DFT results

| crystal | space group | case | method | remark | result |
|---|---|---|---|---|---|
| a-In-Ga-O (cation ratio In:Ga = 1:2) | - | O atom (bonded to 1 In and 3 Ga at 1.95 to 2.24 Å), quenched, defect-free, sample ID 6 | HSE06 on r²SCAN geometries | such values missed their lab check; a learned potential made the glass | ¹⁷O C_Q -2.48 MHz |
| zircon-type ZrSiO4 | - | La_Zr defect, charge 0, spin 1/2, about C1 symmetry, nucleus: Si with 4 O at 1.59 to 1.65 Å, 1.65 Å from the atom with the most spin | r²SCAN on HSE06 geometries | the defect's images may have set the spin's place | atomic spin population (Voronoi partitioning) -0.009 electrons |
| Tl-doped 4H-SiC (P6₃mc, 1.3×10²¹ cm⁻³, 2.78% of C sites substituted) | - | neutral dopant in a periodic supercell, hexagonal site with 4 Si neighbors, undoped r2SCAN lattice parameters, 3m site symmetry, without SOC | DFT (r2SCAN) | not checked against measurements; another form is close in energy, and other methods may prefer it | calculated average minority-spin Tl p-level energy in the gap above the valence-band edge 1.67 eV; calculated bottom of the minority-spin thallium p level in the gap above the valence band edge 1.16 eV; calculated highest energy of the minority-spin Tl p-like gap state above the top of the valence band 2.40 eV; filling fraction of the minority-spin Tl p state in the bandgap 75 %; Tl character of the minority-spin Tl p level in the band gap 31 % |
| ferroelectric LiTaO3 | R3c | Ce_Li defect | DFT (r2SCAN) | - | no. of unpaired electrons for defect charge +3 0.0; no. of unpaired electrons for defect charge +2 1; no. of unpaired electrons for defect charge +1 0.0; m_loc(Ce), q = +2, PAW-sphere projection 0.85 Bohr magnetons |